LAK on r²SCAN geometries gives an O atom (bonded to 2 In and 2 Ga; 3.97 Å from the defect) at an O vacancy (charge +2; the missing O was bonded to 3 In; nearest metals In at 2.3 Å, In at 2.5 Å, In at 2.7 Å, In at 3.2 Å and Ga at 3.5 Å) in amorphous phase of InGaZnO$_{4}$ (270 K/ps quench) (remark: such values missed their lab check; a learned potential made the glass) a ¹⁷O QCC (C_Q) of -3.17 MHz.